First-principles data

Within transition-state theory on HSE06-D3(BJ)//r2SCAN+rVV10, RuO4 adsorbed on a full inhibitor layer of butylphosphonic acid (bound by BuPO3H2 + OH* → PC4H10O3* + H2O; 0.7 per nm²) on methylated a-SiO2 representing SiOCH, with surface densities of 2.8 nm⁻² for Si-CH3 and 1.4 nm⁻² for OH (1.45 nm² cell) (remark: not checked against measurements; one patch of a glass that a learned potential made; the slab may have a lower form; with estimated vibrations) is found to have an Ea(molecular desorption, 250 °C) in the Arrhenius rate law of 0.36 eV, a common logarithm of k_des in s⁻¹ for the molecularly adsorbed species leaving intact at 150 °C of 11.1, a common logarithm of k_des in s⁻¹ for the molecularly adsorbed species leaving intact at 250 °C of 11.9 and a common logarithm of k_des in s⁻¹ for the molecularly adsorbed species leaving intact at 350 °C of 12.4.

Within r2SCAN + Boltzmann transport with a constant mean free path, dhcp lanthanum [P63/mmc] (r2SCAN structure) (remark: this method missed its lab check; the structure isn't fully relaxed; the lattice has imaginary phonons at 295 K in one or more functionals) is found to have an ordinary Hall coefficient for B ∥ a and ωcτ ≪ 1 at 295 K (RH < 0 for electrons) of -2.79 ×10⁻¹⁰ m³/C, an ordinary weak-field Hall coefficient at 295 K with the field along the c axis (negative for electron-like carriers) of -3.62 ×10⁻¹⁰ m³/C and a direction-averaged initial slope dρ_H/dB of the ordinary Hall resistivity at 295 K (negative if electron-like) of -3.07 ×10⁻¹⁰ m³/C.

An O atom (neighbours Ga at 1.81 Å (which has 4 O), Zn at 1.95 Å (4 O), In at 2.19 Å (6 O); H at 2.20 Å; 2.2 Å from the defect) at interstitial H (charge 0; as H on metal; nearest metals Zn at 1.7 Å, Ga at 2.1 Å, Zn at 2.8 Å, Ga at 3.2 Å and In at 3.4 Å) in a-InGaZnO4 model prepared by cooling at 3 K/ps was studied in LAK on r2SCAN geometries (remark: a learned potential made the glass; this form is never the stable one in HSE06), where its s-orbital spin population in the atom's PAW sphere equals 0.005 electrons and its p-projected spin density integrated over the atomic PAW sphere equals 0.095 electrons.

Within CCSD(T)//ωB97X-D3(BJ), the reaction of HfF4 with N2H4 to form Hf(NH2NH)F3 and HF in the gas phase (remark: the same calculation in ωB97M-V missed its lab check on transition metals' reaction enthalpies) is found to have a reaction enthalpy ΔHr (298 K) of 51.5 kJ mol⁻¹.

Within LAK ΔSCF on r2SCAN geometries, an O atom (of a hydroxyl; neighbours Ga at 2.06 Å (which has 5 O), Zn at 2.09 Å (5 O), Zn at 2.10 Å (4 O); H at 0.992 Å; 0.99 Å from the defect) at interstitial H (charge -1; as a hydroxyl; nearest metals Zn at 2.5 Å, Ga at 2.5 Å, In at 2.8 Å, Zn at 2.8 Å and In at 3.0 Å) in a-InGaZnO (In:Ga:Zn = 2:2:1) (remark: a learned potential made the glass; metals trap two of the electrons, and in HSE06 such forms are almost never as stable as charge +1; without the cell's charged background, about 0.2 eV higher per unit of positive charge) is found to have an O 1s XPS binding energy shift vs. the mean over O atoms in the defect-free film of 1.05 eV.

the reaction of [Hf(OH)4(H2O)2] with H⁺ and Cl⁻ in water to give [HfCl(OH)3(H2O)2] and H2O was studied in PBE0-D3(BJ)/SMD//B3LYP-D4 with no outer waters and a literature proton hydration energy (remark: not checked against measurements, and ωB97M-V/SMD's mean absolute error on binding constants is 8.1 log units), where its logarithmic equilibrium constant log K at 25 °C equals 12.5.

the reaction CCN* → C2* + N* on Ru(0001) was studied in harmonic transition-state theory on optB88-vdW//rev-vdW-DF2 (remark: the same calculation in rev-vdW-DF2 missed its lab check on barriers), where its log10 of the forward rate constant in s⁻¹ at 200 °C equals -1.0, its log10 of the forward rate constant in s⁻¹ at 300 °C equals 1.2, its log10 of the forward rate constant in s⁻¹ at 400 °C equals 2.8 and its 300 °C reverse rate constant per site at unit coverages, log10(k/s⁻¹) equals -4.3.

Within transition-state theory on CCSD(T)//PBE0-D3(BJ), the gas-phase reaction TiCp(NMe2)3 + H2 → TiH(NMe2)3 + CpH (remark: not checked against measurements) is found to have a log10(k_obs/s⁻¹) under pseudo-first-order conditions, 100 Pa co-reactant, 200 °C of -18.8, a log10(k_obs/s⁻¹) under pseudo-first-order conditions, 100 Pa co-reactant, 300 °C of -14.8 and a log10(k_obs/s⁻¹) under pseudo-first-order conditions, 100 Pa co-reactant, 400 °C of -12.0.